- BaCo2Ga5(100) surface in Immm, #71, 10.1 Å film: r²SCAN surface energy γ 1.1 J/m²